Calculated properties

HgIn2PbBr4 (C2/m); MS2 (remark: doubtful: it includes the strain energy of another functional's geometry); formation energy -0.66 eV atom⁻¹
Fe5Al6 (Immm); PET-OMat-S (machine-learned potential); formation energy -0.28 eV atom⁻¹